Simulation summary

Mn$_{2}$FeB$_{2}$ in P4/mbm by r2SCAN meta-GGA -> shear modulus μ 163 GPa, modulus of elasticity 393 GPa